Computed values

ωB97M-V//ωB97X-D3(BJ) gives the gas-phase dissociation Mo(EtCp)(CO)(NO)⁻ → Mo(CO)(NO)⁻ + EtCp (remark: not checked against measurements; spin-contaminated) an energy of dissociation at 0 K of 4.87 eV.